Computed values

LuAuIn in P-62m, (10-10) surface, 20.0 Å film
functional: HSE06
DOS near EF (about ±0.2 eV): 0.304 states/eV per atom

LaPd5Ag2 in I4/mmm, (100) surface, 8.3 Å film
functional: HSE06
remark: doubtful
DOS near EF (about ±0.2 eV): 0.148 states/eV per atom

orthorhombic C2Nb2Zr in Immm, (100) slab, 6.4 Å film
functional: BEEF-vdW
DOS near EF (about ±0.2 eV): 0.499 states/eV per atom

orthorhombic GeV5 in Cmmm, (100) slab, 6.2 Å film
functional: BLYP
DOS near EF (about ±0.2 eV): 1.300 states/eV per atom

trigonal Co3FePd2 in P3m1
functional: PBEsol
DOS near EF (about ±0.2 eV): 0.953 states/eV per atom
spin polarization around the Fermi energy: -64.76 %
maximum atom-resolved spin moment: 2.623 μ_B

HfZrAg in I4mm
functional: PBEsol
DOS near EF (about ±0.2 eV): 0.517 states/eV per atom
avg. Fermi velocity vF: 4.401 10⁵ m/s

tetragonal Au5Ba2Ga in I4mm
functional: optB88-vdW
DOS near EF (about ±0.2 eV): 0.380 states/eV per atom

rhombohedral BaRh2Zn in R3m, (11-20) slab, 8.7 Å film
functional: r²SCAN+SOC
DOS near EF (about ±0.2 eV): 0.963 states/eV per atom

Rh2NiAl in Fm-3m, (110) surface, 4.2 Å film
functional: HISS
DOS near EF (about ±0.2 eV): 0.268 states/eV per atom
spin polarization around the Fermi energy: -46.07 %
maximum atom-resolved spin moment: 1.479 μ_B

orthorhombic Ga2MgPtSr in Imm2, (100) slab, 6.5 Å film
functional: PBEsol
DOS near EF (about ±0.2 eV): 0.625 states/eV per atom

tetragonal PS2Sc4Si in I-4m2, (100) slab, 7.9 Å film
functional: HSE06
remark: doubtful
DOS near EF (about ±0.2 eV): 0.228 states/eV per atom

Au8Ge in I4/mmm, (110) surface, 6.2 Å film
functional: LDA
remark: doubtful
DOS near EF (about ±0.2 eV): 0.383 states/eV per atom

monoclinic Mg3PdZn in C2/m, (001) slab, 11.3 Å film
functional: r2SCAN
DOS near EF (about ±0.2 eV): 0.417 states/eV per atom

cubic Ba2CaFeO6 in Fm-3m, (110) slab, 11.5 Å film
functional: PBEsol
DOS near EF (about ±0.2 eV): 0.438 states/eV per atom
spin polarization around the Fermi energy: -87.85 %
maximum atom-resolved spin moment: 2.204 μ_B

hexagonal zirconium(II) oxide, (10-11) slab, 10.4 Å film
functional: HSE12
DOS near EF (about ±0.2 eV): 0.115 states/eV per atom

hexagonal CoNb2Ni3 in P6_3/mmc, (10-10) slab, 4.1 Å film
functional: HSE06
DOS near EF (about ±0.2 eV): 0.448 states/eV per atom
spin polarization around the Fermi energy: 4.32 %
maximum atom-resolved spin moment: 2.090 μ_B

hexagonal B4ScV in P6/mmm
functional: HSE06
DOS near EF (about ±0.2 eV): 0.176 states/eV per atom

Co4Ni in Immm
functional: r2SCAN
DOS near EF (about ±0.2 eV): 0.865 states/eV per atom
spin polarization around the Fermi energy: -69.96 %
maximum atom-resolved spin moment: 1.893 μ_B

delta-Al3Pd2, (11-20) slab, 8.4 Å film
functional: r²SCAN+D3(BJ)
remark: doubtful: the k-mesh, or the interpolation on it, may be too coarse
DOS near EF (about ±0.2 eV): 0.359 states/eV per atom

tetragonal Cr4V5 in I4/mmm, (110) slab, 12.3 Å film
functional: PBEsol
DOS near EF (about ±0.2 eV): 1.042 states/eV per atom

orthorhombic BCoNi in Fdd2, (010) slab, 9.2 Å film
functional: PBEsol
DOS near EF (about ±0.2 eV): 1.007 states/eV per atom

V2NiCu in P4/mmm, (110) surface, 8.8 Å film
functional: r²SCAN+rVV10
DOS near EF (about ±0.2 eV): 1.022 states/eV per atom

NiAuSn4 in P21/c, (001) surface, 13.2 Å film
functional: HSE06
remark: doubtful
DOS near EF (about ±0.2 eV): 0.453 states/eV per atom

rhombohedral Al2Cu3Pt2 in R3m, (11-20) slab, 5.5 Å film
functional: r2SCAN
DOS near EF (about ±0.2 eV): 0.365 states/eV per atom

cubic Hf6NZr2 in Fm-3m, (111) slab, 20.6 Å film
functional: r2SCAN
DOS near EF (about ±0.2 eV): 1.106 states/eV per atom

trigonal Ga2MnNi3 in P-3m1, (10-10) slab, 3.5 Å film
functional: HSE06
DOS near EF (about ±0.2 eV): 0.412 states/eV per atom
spin polarization around the Fermi energy: -48.37 %
maximum atom-resolved spin moment: 4.176 μ_B

tetragonal CoCrPt2 in I4/mmm
functional: r2SCAN
remark: not the ground state
DOS near EF (about ±0.2 eV): 0.690 states/eV per atom
avg. Fermi velocity vF: 3.319 10⁵ m/s
spin polarization around the Fermi energy: 10.71 %
maximum atom-resolved spin moment: 2.682 μ_B

URu2Si2 in I4/mmm, (100) surface, 8.2 Å film
functional: r2SCAN
remark: not the ground state
DOS near EF (about ±0.2 eV): 0.702 states/eV per atom
spin polarization around the Fermi energy: 23.24 %
maximum atom-resolved spin moment: 2.515 μ_B

monoclinic In2Zn4Zr3 in C2/m, (110) slab, 7.9 Å film
functional: r2SCAN
DOS near EF (about ±0.2 eV): 0.797 states/eV per atom

monoclinic AlAu6Pd2 in C2/m
functional: HSE12s
DOS near EF (about ±0.2 eV): 0.237 states/eV per atom

LaNb2Al4 in I4/mmm, (100) surface, 10.5 Å film
functional: SG4
DOS near EF (about ±0.2 eV): 0.748 states/eV per atom

Ba2YS3 in P-3m1
functional: r²SCAN+rVV10
DOS near EF (about ±0.2 eV): 0.293 states/eV per atom